DFT results

FScSe (C2/m, No. 12), +2.25% biaxial strain in (001), no Poisson relaxation | HSE06+D3 | calculated minimum direct band gap 2.776 eV | strain energy 9.326 meV per atom | mean biaxial stress (tension positive) 3.736 GPa
AuIrTi$_{4}$ (P4/mmm, No. 123), fixed Ti$_{4}$IrCu cell | HSE06 (remark: without LO-TO splitting) | highest optical phonon frequency at Γ 382 1/cm
V5Cu (Cmmm) | HSE06 | N(E) within ~0.2 eV of E$_{F}$ 0.675 states/eV per atom | polycrystalline shear modulus in the Voigt-Reuss-Hill approximation 44.03 GPa | VRH-averaged elastic modulus E 122.7 GPa | ν$_{H}$ 0.394 | v$_{L}$ (polycrystal) 6.066 km s⁻¹ | polycrystalline shear wave velocity 2.539 km s⁻¹
Cs3Ga3Sb2AsH3 (R3) | PET-MAD-S 1.6 (machine-learned potential) | formation energy from the elements -0.45 eV/atom